## trigonal Co7PtNi2 (P3m1, No. 156)
r2SCAN results
ΔHf: 0.01 eV per atom

## orthorhombic SrMg5Ga2 (Immm, No. 71)
PET-OMAD-S (machine-learned potential) results
ΔHf: -0.21 eV per atom

## orthorhombic Y4IrSe3 (Cmmm, No. 65)
PBEsol results
ΔHf: -1.56 eV per atom

## cubic CoRu2Sb (Fm-3m, No. 225)
r2SCAN results
ΔHf: 0.05 eV per atom

## trigonal ZrTiSe2Te2 (P-3m1, No. 164)
r2SCAN results
remark: doubtful: it includes the strain energy of another functional's geometry
ΔHf: -1.12 eV per atom

## trigonal BaZnO2 (P3_121, No. 152)
HSE06 results
ΔHf: -2.15 eV per atom

## rhombohedral Sb2AsTe (R-3m, No. 166)
TM results
ΔHf: 0.02 eV per atom

## Ba2Pd6SiAs (R-3m)
r2SCAN results
ΔHf: -0.74 eV per atom